substitutional Li on the Ta site in amorphous Ta4N5, avg. over sites
functional: PBEsol on r2SCAN geometries
remark: not checked against measurements; a learned potential made the glass; only 1 site gave a value; sites were chosen for an easy hop of the host's atom
barrier to jump into a neighbouring Ta vacancy: 0.34 eV
ΔEa vs Ta self-diffusion, vacancy hop (barrier difference − binding): -0.30 eV

substitutional Y on the Ta site in amorphous Ta2N, avg. over sites
functional: PBEsol on r2SCAN geometries
remark: not checked against measurements; a learned potential made the glass; some hops end in hardly any well; only 2 sites gave a value; sites were chosen for an easy hop of the host's atom
barrier to jump into a neighbouring Ta vacancy: 0.69 eV

substitutional Mo on the Ta site in amorphous Ta50N32O18, avg. over sites
functional: RPBE on r2SCAN geometries
remark: not checked against measurements; a learned potential made the glass; the electronic state varies in some hops; sites were chosen for an easy hop of the host's atom
barrier to jump into a neighbouring Ta vacancy: 1.52 eV

Ir on Ta's site in amorphous TaC, mean over sites
functional: r²SCAN
remark: not checked against measurements; a learned potential made the glass; some hops don't start from their lowest state; sites were chosen for an easy hop of the host's atom
barrier to jump into a neighbouring Ta vacancy: 0.66 eV

Li on Ta's site in amorphous Ta2N, mean over sites
functional: RPBE on r2SCAN geometries
remark: not checked against measurements; a learned potential made the glass; only 2 sites gave a value; sites were chosen for an easy hop of the host's atom
barrier to jump into a neighbouring Ta vacancy: 0.29 eV
ΔEa vs Ta self-diffusion, vacancy hop (barrier difference − binding): -0.66 eV

substitutional Al on the Ta site in amorphous Ta4N, avg. over sites
functional: RPBE on r2SCAN geometries
remark: not checked against measurements; a learned potential made the glass; sites were chosen for an easy hop of the host's atom
barrier to jump into a neighbouring Ta vacancy: 0.40 eV

substitutional Ru on the Ta site in amorphous Ta50N32O18, avg. over sites
functional: RPBE on r2SCAN geometries
remark: not checked against measurements; a learned potential made the glass; the electronic state varies in some hops; sites were chosen for an easy hop of the host's atom
barrier to jump into a neighbouring Ta vacancy: 1.87 eV

substitutional Ag on the Ta site in amorphous Ta50N32O18, avg. over sites
functional: RPBE on r2SCAN geometries
remark: not checked against measurements; a learned potential made the glass; only 2 sites gave a value; sites were chosen for an easy hop of the host's atom
barrier to jump into a neighbouring Ta vacancy: 0.90 eV

substitutional Ag on the Ta site in amorphous TaB2, avg. over sites
functional: RPBE on r2SCAN geometries
remark: not checked against measurements; a learned potential made the glass; some hops end in hardly any well; sites were chosen for an easy hop of the host's atom
barrier to jump into a neighbouring Ta vacancy: 0.36 eV